Computed values

CsNa2AuO2 (Pnnm) | DFT (r2SCAN) | electron density of states mass: 2.0 m_e | effective density of conduction states at 300 K: 7.2e+19 per cm³ | distance to the next conduction band: 0.00 eV | hole mass: 8.7 m_e | hole density of states mass: 12 m_e | effective density of valence states at 300 K: 1.1e+21 per cm³
C14 SmOs<sub>2</sub> | DFT (r2SCAN) | resistivity times mean free path along worst axis: 11.9 ×10⁻¹⁶ Ω m²